Simulation summary

- SiCl4 adsorbed on hydroxylated bixbyite In2O3(111), with 3.4 bridging OH per nm², coverage 0.56 per nm², intact: RPBE-D3//r2SCAN+rVV10 (remark: not checked against measurements; partly dissociated, with a bond stretched by over 18%; at best metastable, as a reacted form is lower in r2SCAN+rVV10; a bond of the surface opens) adsorption energy, defined as E(adsorbate/surface) − E(surface) − E(free adsorbate) -1.05 eV
- one Sn atom on free-standing pristine monolayer 1T-TiS2: rev-vdW-DF2 on r2SCAN+rVV10 geometries (remark: not checked against measurements) through-sheet diffusion barrier from where the atom lands 4.25 eV
- Co (P6₃/mmc), brittle cleavage along a (0001) sheet of Ge solutes occupying Co lattice sites, 4.78 Ge atoms/nm² (1 per 4 primitive surface cells), charge-neutral supercell, cleaved between atomic layers 1.98 Å apart: DFT-PBEsol rigid decohesion energy at an opening of 0.25 Å 0.381 J/m², rigid decohesion energy at an opening of 0.45 Å 0.970 J/m², rigid decohesion energy at an opening of 0.51 Å 1.161 J/m², rigid decohesion energy at an opening of 0.65 Å 1.604 J/m², rigid decohesion energy at an opening of 0.9 Å 2.323 J/m², rigid decohesion energy at an opening of 1.4 Å 3.343 J/m²
- interstitial O at the coincidence interface of Si-terminated NiSi2(111) with Ti-terminated TiN(111), one impurity atom per 0.88 nm², near-coincidence match of 7:12 surface cells, in-plane rotation 10.9°, misfit accommodated by straining TiN -2.8% and -2.8%: RPBE (remark: the same calculation in r2SCAN missed its lab check; an idealized interface, with no sites tried inside the TiN; the conductor would break within itself first) free-surface minus interface segregation energy per solute atom (Rice-Wang, negative = embrittling), with the solute on the TiN fracture surface -2.53 eV
- Y-doped wurtzite Al₀.₆₇Sc₀.₃₃N with Y on 8.33% of cation sites, ε = +2% (biaxial), (0001) film, Al₂₈Sc₁₆Y₄N₄₈ SQS supercell, collective wurtzite-to-wurtzite inversion via the layered-hexagonal geometry: DFT-r2SCAN (remark: the same calculation in r2SCAN+rVV10 missed its lab check; real films switch at far lower fields) intrinsic E_c from the steepest slope of the path (forward) 14.7 MV/cm, theoretical intrinsic coercivity from the steepest slope of the polarization-reversal path, backward 14.8 MV/cm
- amorphous InGaZnO4 (cooled at 3 K/ps), In atom (bonded to 5 O; 3.73 Å from the defect) at interstitial H (charge -1; as H on metal; nearest metals Zn at 1.6 Å, Zn at 1.8 Å, Ga at 3.0 Å, Zn at 3.4 Å and Zn at 3.4 Å): DFT-r2SCAN (remark: such values missed their lab check, which had only other elements; a learned potential made the glass; usually not the lowest form at this charge; includes a lasting rearrangement of the glass) ¹¹⁵In quadrupolar coupling constant C_Q 211 MHz, η_Q 0.83
- Ge(100)-(2×1), with one SH and one H on each dimer, and every SH on the same side of the row, reaction S-H* + HfCl4 → S-HfCl3* + HCl (first ligand exchange), 1.28 nm² cell: r2SCAN+rVV10 zero-point correction to E_ads before reaction 0.04 eV, ΔE_ZPE of the overall reaction, from separated reactants to separated products -0.04 eV
- nucleophilic cleavage by F⁻ of the Si–N bond in the Si(NH₂)₃-NH₂ cluster model of Si3N4 in aqueous media, plus 3 explicit H2O, etchant conc. 1 M, proceeding associatively: B3LYP-D4/C-PCM (remark: this method missed its lab check; ωB97M-V's Si-N barriers are far below those from measured etch rates) increase in Gibbs energy at 25 °C across the pair of points setting the barrier in ωB97M-V 83.3 kJ mol⁻¹
- isolated neutral Kr–Sn atom pair, lowest state identified, atoms colliding head-on, vs. initial relative kinetic energy: scalar-relativistic r2SCAN (remark: not checked against measurements) minimum internuclear distance at a collision energy of 1 eV 2.407 Å, minimum internuclear distance at a collision energy of 3 eV 2.143 Å, minimum internuclear distance at a collision energy of 10 eV 1.824 Å, minimum internuclear distance at a collision energy of 30 eV 1.524 Å, minimum internuclear distance at a collision energy of 100 eV 1.195 Å, minimum internuclear distance at a collision energy of 300 eV 0.929 Å
- the gas-phase dissociation Ti(vinyl)4 → Ti(vinyl)3 + C2H3: r2SCAN-D4//ωB97X-D3(BJ) (remark: not checked against measurements) bond dissociation energy at 0 K 2.55 eV
- Al (Fm3̄m), interstitial-interstitial N–O complex, 108-site supercell, N–O distance 2.44 Å, 2 shared host neighbors, N coordinated by 4 Al and O by 4 Al: DFT-r2SCAN change in total relaxation volume on association of the two defects 1.3 Å³, largest shift in position of any host atom 0.21 Å, partial charge on nitrogen from Bader analysis -2.44 e, minimum N-Al distance 1.82 Å, partial charge on oxygen from Bader analysis -1.84 e, minimum O-Al distance 1.81 Å
- AlN, substitutional K impurity at the Al site, q = -2, n_def = 1 × 10²⁰ cm⁻³, no scattering by free carriers: PBEsol (partly with r2SCAN force constants) + T-matrix and Boltzmann transport (remark: the same calculation in r2SCAN missed its lab check on dopants that give free carriers; the defect's scattering is probably a little low) mean phonon-defect scattering rate τ⁻¹ at a frequency of 2 THz 2.8 ns⁻¹, mean phonon-defect scattering rate τ⁻¹ at a frequency of 3 THz 63 ns⁻¹, mean phonon-defect scattering rate τ⁻¹ at a frequency of 4 THz 350 ns⁻¹, mean phonon-defect scattering rate τ⁻¹ at a frequency of 6 THz 120 ns⁻¹, mean phonon-defect scattering rate τ⁻¹ at a frequency of 8 THz 130 ns⁻¹, mean phonon-defect scattering rate τ⁻¹ at a frequency of 12 THz 130 ns⁻¹